First-principles data

compound  system  functional  remark  longitudinal sound speed along c at open circuit [km/s]
wurtzite Zn0.67Mg0.33O with Sn on 4.17% of the cation sites and compensating vacancies on 4.17% of the cation sites  stress-free, one quasi-random Zn28Mg16Sn2O48 cell  r2SCAN  not checked against measurements  5.62